Computed values

| formula | symmetry | theory | result |
|---|---|---|---|
| Ca2(CN2)I2 | #12 | r2SCAN+rVV10 | me* 1.10 m0 |
| Ba2Pd2As | #12 | r2SCAN+rVV10 | volume-normalised absorption cross-section of a small spherical particle in water over 400–700 nm 20 μm²/μm³; volume-normalised absorption cross-section of a small spherical particle in water over 700–1350 nm 7.3 μm²/μm³ |
| Ca2GaSn | #11 | r2SCAN | imaginary dielectric function ε2 (interband only) at 0.5 eV 3.4; imaginary dielectric function ε2 (interband only) at 0.75 eV 4.4; imaginary dielectric function ε2 (interband only) at 1 eV 7.2; imaginary dielectric function ε2 (interband only) at 1.25 eV 12; imaginary dielectric function ε2 (interband only) at 1.5 eV 14; imaginary dielectric function ε2 (interband only) at 2 eV 20 |
| Pu3Cl3F5 | #189 | r2SCAN+U | volume 24 Å^3/atom |
| LiBa2AsO | #11 | r2SCAN+rVV10 | mean Bader effective charge QB of Li 0.85 e; mean Bader effective charge QB of Ba 1.35 e; mean Bader effective charge QB of As -2.03 e; mean Bader effective charge QB of O -1.53 e |
| CsPrGeI6 | #149 | r2SCAN+rVV10 | effective mass of holes in the a–b plane 3.5 m0; c-axis hole mass mh,c 5.2 m0 |
| Ta2FePt9 | #123 | r2SCAN | Ta–Pt nearest-neighbor distance 2.70 angstrom; Pt–Pt nearest-neighbor distance 2.78 angstrom; Fe–Pt nearest-neighbor distance 2.80 angstrom |
| La2Rh4GaSi3 | P-4m2 | r2SCAN | Ga 4s orbital occupancy per atom 1.1; mean energy of the filled gallium 4s states measured from the Fermi level -6.87 eV; Ga 4p orbital occupancy per atom 2.0; mean energy of the filled gallium 4p states measured from the Fermi level -3.56 eV; Si 3p orbital occupancy per atom 2.7; mean energy of the filled silicon 3p states measured from the Fermi level -3.54 eV |
| Cs2PuBr6 | Fm-3m | r2SCAN+U | Pu–Br nearest-neighbor distance 2.76 angstrom; Cs–Br nearest-neighbor distance 3.95 angstrom |
| Tl2LaInCl6 | #14 | r2SCAN+rVV10 | ΔEf -1.8 eV/atom |
| ZrPd8Bi2 | #2 | r2SCAN | average atomic basin volume of zirconium from Bader analysis 13.1 Å3; average atomic basin volume of palladium from Bader analysis 17.1 Å3; average atomic basin volume of bismuth from Bader analysis 19.5 Å3 |
| HfZrCo2Zn | #44 | r2SCAN | 11 component of the elastic stiffness tensor in Voigt notation 207 GPa; 12 component of the elastic stiffness tensor in Voigt notation 112 GPa; 13 component of the elastic stiffness tensor in Voigt notation 123 GPa; 22 component of the elastic stiffness tensor in Voigt notation 254 GPa; 23 component of the elastic stiffness tensor in Voigt notation 82.6 GPa; 33 component of the elastic stiffness tensor in Voigt notation 236 GPa |
| PbCdGe2Cl8 | #2 | r2SCAN+rVV10 | effective mass of holes at an angle of 14° to [111] 1.1 m0; effective mass of holes at an angle of 14° to [01−1] 2.0 m0; mh* (20° from a) 4.7 m0 |
| LiPb2NiO6 | #1 | r2SCAN+U | ΔEf -1.2 eV/atom |
| ScCu3Zn2 | #194 | r2SCAN | imaginary dielectric function ε2 (interband only) at 3 eV 9.6; imaginary dielectric function ε2 (interband only) at 5 eV 6.2 |
| HfPtCu | #63 | r2SCAN | Hf 5d PDOS at EF (states/eV/Hf atom) 0.50; Pt 5d PDOS at EF (states/eV/Pt atom) 0.13; Cu 3d PDOS at EF (states/eV/Cu atom) 0.091 |